DFT results

## C in Fd-3m, in uniaxial strain normal to (111), lateral lattice held
r²SCAN results
true tensile stress (at 13.5% tensile strain): 85.8 GPa
true tensile stress (at 14.2% tensile strain): 84.7 GPa
true tensile stress (at 15% tensile strain): 78.4 GPa

## non-crystalline In-Ga oxide of metal composition In:Ga = 2:1, In atom (bonded to 5 O; 3.31 Å from the defect) at an O vacancy (charge +2; the missing O was bonded to 3 In and 1 Ga; nearest metals Ga at 2.1 Å, In at 2.4 Å, In at 2.6 Å, Ga at 3.2 Å and In at 3.3 Å)
LAK on r2SCAN geometries results
remark: such values missed their lab check, which had only other elements; a learned potential made the glass
quadrupole coupling C_Q of ¹¹⁵In: -293 MHz